DFT results

Crystal  Symmetry  Functional  Energy relative to the P-3m1 order [meV/atom]
LiScTe2  Imm2  r²SCAN  42.94